Computed values

compound  symmetry  case  method  remark  result
W-site S at the symmetric tilt grain boundary with (114) boundary plane and [1-10] tilt axis in C11b WSi<sub>2</sub>  -  solute coverage of one atom per 0.82 nm²  DFT (PBEsol)  not checked against measurements; a lower, rearranged form isn't counted  Δ(2γ_int) per solute atom in the Rice-Wang model, solute at its most stable site on either fracture surface (negative = embrittling) -2.28 eV
3C-SiC  F-43m  Cl on C's site, in its lowest form at each charge  HSE06 hybrid DFT  not checked against measurements  V<sub>rel</sub> (q = +2, E<sub>F</sub> = VBM) 10.5 Å^3; V<sub>rel</sub> (q = +2, E<sub>F</sub> = CBM) 9.7 Å^3; gradient of formation energy against tensile biaxial strain, (001) plane, charge +2, p-type limit (E<sub>F</sub> at VBM) -202 meV/%; slope of defect formation energy vs. tensile strain, uniaxial stress along [110], charge +2, Fermi level at the valence band edge -107 meV/%
the gas-phase dissociative ionization e⁻ + SeH(vinyl) → SeH + C2H3⁺ + 2 e⁻  -  -  PBE0-D3(BJ)//ωB97X-D3(BJ)  not checked against measurements  0 K thermochemical threshold energy 11.80 eV
amorphous oxide with a metal composition of In:Ga:Zn = 10:1:1  -  O atom (bonded to 3 In and 1 Ga; 3.26 Å from the defect) at interstitial H (charge +1; as a hydroxyl; nearest metals In at 2.7 Å, In at 2.7 Å, In at 2.8 Å, In at 2.8 Å and In at 2.9 Å)  HSE06 on r2SCAN geometries  such values missed their lab check; a learned potential made the glass; the sign means little, as η is near 1  oxygen-17 quadrupolar coupling C_Q 2.29 MHz
the reaction HCOOH* → HCO* + OH* on Rh(111) precovered with 6.0 CO per nm²  -  1.01 nm² cell  optB88-vdW//rev-vdW-DF2  not checked against measurements  reaction energy relative to isolated adsorbed species, without coadsorbate interactions 0.20 eV
Al(CH<sub>3</sub>)<sub>3</sub>* on Ru(10-11)  -  -  rev-vdW-DF2  this method missed its lab check on binding energies; some starts fell apart, so it may be short-lived  adsorption free energy in the harmonic approximation at 200 °C and 10 Pa -0.92 eV; adsorption free energy in the harmonic approximation at 300 °C and 10 Pa -0.64 eV; adsorption free energy in the harmonic approximation at 400 °C and 10 Pa -0.37 eV
elementary step TaBr<sub>2</sub>* + * → TaBr* + Br* on TaSi<sub>2</sub>(10-12) with Si termination  -  -  rev-vdW-DF2  this method puts whole depositions too far uphill  reaction energy relative to isolated adsorbed species, without coadsorbate interactions -0.10 eV
hexagonal dipalladium silicide  P-62m, #189  palladium self-interstitial  r2SCAN meta-GGA  not checked against measurements; the crystal distorts easily, so it may depend on the cell  ΔV<sub>m</sub> (c axis) 9.4 Å^3; magnitude of the imaginary frequency at the saddle point along c 2.0 THz
isolated system of one neutral selenium atom and one neutral yttrium atom  -  lowest electronic state obtained, classical binary collision, repulsive part of the potential only, energy in the centre-of-mass frame  scalar-relativistic ωB97M-V  not checked against measurements  MTCS at 100 eV 4.73 Å²; MTCS at 300 eV 2.86 Å²; MTCS at 1000 eV 1.50 Å²; MTCS at 3000 eV 0.795 Å²
bare wurtzite ZnO(10-10)  -  ordered monolayer of the thiol C12H26S (R-SH → RS* + H*, R = dodecyl, H* on a surface anion), Γ = 4.47 molecules nm⁻², 3/cell  rev-vdW-DF2  -  count of tail torsion angles in the gauche state 0 per cell; avg. no. of bonds to substrate 1.33 per molecule; average adsorbate–substrate bond length d(S–Zn) 2.33 Å
tetragonal intermetallic Ru<sub>2</sub>Al<sub>3</sub>  I4/mmm, #139  exactly stoichiometric  RPBE + transition-state theory with r2SCAN vibrations  the same calculation in r2SCAN missed its lab check on diffusion in compounds; uses lower magnetic states in which it wasn't relaxed; a lower path may exist  E<sub>a</sub> of the formula-unit net-transport diffusivity (not tracer) at 300 °C, ⊥ c 4.20 eV; log10[D<sub>f</sub>.u. (cm² s⁻¹)] for net mass transport, not tracer diffusion, at 100 °C, ⊥ c -57.0; log10[D<sub>f</sub>.u. (cm² s⁻¹)] for net mass transport, not tracer diffusion, at 300 °C, ⊥ c -37.2; log10[D<sub>f</sub>.u. (cm² s⁻¹)] for net mass transport, not tracer diffusion, at 400 °C, ⊥ c -31.7
aqueous-phase ligand substitution [Mg(H<sub>2</sub>O)<sub>6</sub>]²⁺ + C<sub>6</sub>H<sub>4</sub>O<sub>2</sub>²⁻ → [Mg(C<sub>6</sub>H<sub>4</sub>O<sub>2</sub>)(H<sub>2</sub>O)<sub>4</sub>] + 2 H<sub>2</sub>O  -  ligand, in any protonation state: catecholate  ωB97M-V/SMD//B3LYP-D4 with 12 explicit outer waters  this method missed its lab check; the method's mean absolute error on like measurements is 1.8 log units  log stability constant (log₁₀ K) at 25 °C 11.2; standard free energy of reaction (ΔG°_r, 25 °C) -64.0 kJ mol⁻¹
amorphous TiO<sub>2</sub> with 4.1×10¹⁴ OH/cm²  -  reaction OH* + BuPO3H2 → O2P(OH)Bu* + H2O (BuPO3H2 = butylphosphonic acid), in-plane cell area 1.46 nm², pressure of the gas 10 Pa  transition-state theory on ωB97M-V//r2SCAN+rVV10  r2SCAN+rVV10 missed its lab check on sticking probabilities; an upper limit; no saddle was found; one patch of a glass that a learned potential made; the path is probably at a poor site; with estimated vibrations  log10 of the reaction probability at 250 °C 0.0
SiBr* on Mo(321)  -  -  rev-vdW-DF2  -  q<sub>Bader</sub>(ads) -0.41 e; change in work function due to adsorption of one adsorbate per 1.11 nm² 0.42 eV; highest harmonic vibrational frequency of the adsorbate 474 cm-1
a regular Al-O bond near the interface of amorphous Al2O3 on bixbyite In2O3(001)  -  2.8 Å into the amorphous Al2O3 from interface 1, total charge 0, reaction: Al-O + H2 → Al-H + H-O  r2SCAN meta-GGA  one path at one site in one model; the bonds that change differ from those named; not checked against measurements  activation energy of the forward reaction 0.84 eV; reverse barrier 0.62 eV; ΔE = E<sub>final</sub> − E<sub>initial</sub> 0.21 eV
low-density amorphous InGaZnO<sub>4</sub> (5.53 g/cm³)  -  O atom (bonded to 3 Ga; 3.60 Å from the defect) at an O vacancy (charge +2; the missing O was bonded to 3 In and 1 Ga; nearest metals Ga at 2.1 Å, In at 2.3 Å, In at 2.6 Å, In at 2.6 Å and Ga at 3.3 Å)  HSE06 on r2SCAN geometries  such values missed their lab check; a learned potential made the glass; includes a lasting rearrangement of the glass  oxygen-17 quadrupolar coupling C_Q 4.69 MHz
β-Si<sub>3</sub>N<sub>4</sub>(0001) with 6.0 OH/nm² and 6.0 NH/nm²  -  reaction Ru(chd)(CO)3 → Ru(chd)(CO)2* + CO (Ru(chd)(CO)3 = tricarbonyl(1,3-cyclohexadiene)ruthenium), in-plane cell area 1.50 nm², pressure of the gas 10 Pa  transition-state theory on r2SCAN+rVV10  this method missed its lab check on sticking probabilities; the slab has a lower form  base-10 logarithm of the per-site net rate in s⁻¹ at 150 °C, assuming no competing reactions -11.8; base-10 logarithm of the per-site net rate in s⁻¹ at 250 °C, assuming no competing reactions -9.7; base-10 logarithm of the per-site net rate in s⁻¹ at 350 °C, assuming no competing reactions -8.3; base-10 logarithm of the per-site net rate in s⁻¹ at 450 °C, assuming no competing reactions -7.2
gas-phase ligand exchange Pt(CH3)2(cod) + Si2H6 → PtH(CH3)(cod) + CH3SiH2SiH3  -  cod: 1,5-cyclooctadiene  transition-state theory with Eckart tunneling on PBE0-D3(BJ)//ωB97X-D3(BJ)  not checked against measurements; part of the path wasn't followed, so the barrier may be higher  log10 of the high-pressure-limit rate constant (cm³ molecule⁻¹ s⁻¹) at 100 °C -22.8; log10 of the high-pressure-limit rate constant (cm³ molecule⁻¹ s⁻¹) at 200 °C -21.3; log10 of the high-pressure-limit rate constant (cm³ molecule⁻¹ s⁻¹) at 300 °C -20.3; log10 of the high-pressure-limit rate constant (cm³ molecule⁻¹ s⁻¹) at 400 °C -19.6
polar orthorhombic (Pca21) HfO2 with Ti on 6.25% of the cation sites  -  (111) film at +2% biaxial strain, one quasi-random Hf30Ti2O64 cell, uniform polarization reversal with oxygen crossing the cation planes, through Pbcm  r2SCAN meta-GGA  the same calculation in r2SCAN+rVV10 missed its lab check; real films switch at far lower fields  E<sub>c</sub> (intrinsic, max. path slope, forward) 17.2 MV/cm; intrinsic coercive field from max. dE/dP along the path, backward switching 18.0 MV/cm
tetragonal (P42/nmc) ZrO2 with Mg on 3.12% of the cation sites and compensating vacancies on 1.56% of the O sites  -  clamped to the polar phase's (001) plane at 0% biaxial strain, in its own lowest orientation, one quasi-random Zr31MgO63 cell  DFT (PBEsol)  not checked against measurements  shortest axis of the pseudocubic unit cell 5.049 Å; intermediate pseudo-cubic cell parameter 5.062 Å; longest pseudocubic lattice parameter 5.248 Å
diamond cubic elemental silicon  Fd-3m, #227  nitrogen at an interstitial site, C2v-symmetric defect, net charge +1  PBEsol at r2SCAN's lattice  -  shortest defect bond length d_N-Si from a single-k-point calculation in the 64-site supercell 1.712 Å
SiCl<sub>4</sub> adsorbed on hydroxylated monoclinic HfO<sub>2</sub>(-111) with 2.3 × 10¹⁴ terminal and 2.3 × 10¹⁴ bridging OH per cm²  -  associative (non-dissociative) adsorption at 0.76 nm⁻²  rev-vdW-DF2//r2SCAN+rVV10  not checked against measurements; at best metastable, as a reacted form is lower in r2SCAN+rVV10  energy of adsorption, negative when adsorption is favorable -1.05 eV
bare W(110)  -  surface W atom (bonded to 10 W, and to O of the adsorbate; level with the adsorbate-free surface's top heavy atom; one of 3 alike) beside adsorbed atomic O, coverage 0.88 per nm²  r2SCAN ΔSCF on r2SCAN+rVV10 geometries  its lab check passed, but had no case like this  BE(W 4f7/2) relative to the Fermi edge with single-line experimental calibration 31.50 eV; XPS chemical shift of W 4f7/2 from the substrate component 0.11 eV; initial-state contribution to the W 4f7/2 core-level shift relative to the substrate peak 0.29 eV; final-state term of ΔE<sub>B</sub>(W 4f7/2) relative to the substrate peak -0.18 eV
gas-phase dissociative electron attachment e⁻ + ZrCl3(dmp) → ZrCl2(dmp) + Cl⁻  -  dmp: 3-dimethylaminopropyl  B2GP-PLYP-D3(BJ)//ωB97X-D3(BJ)  not checked against measurements  0 K thermochemical threshold energy 1.48 eV